DFT results

A C atom (in C6H20HfLaN3O2; bonded to 3 H and N; one of 5 alike) of the adsorbed product of the step La-O-H* + Hf(NMe2)4 → La-O-Hf(NMe2)3* + HNMe2 (earlier: LaCp3 binds at O-H and loses Cp as CpH, then H2O replaces the grafted group's Cp with OH, releasing CpH (twice)) on α-cristobalite SiO2 (101) with silanol number αOH = 4.9 nm⁻² (single silanols) (θ = 0.61 nm⁻²) was studied in HSE06 ΔSCF on r2SCAN+rVV10 geometries (remark: not checked against measurements; the product may have lower forms), where its C 1s core-electron binding energy shift (ΔCEBE) relative to C coordinated by 3 H and one N in the free TDMAH molecule equals 0.14 eV.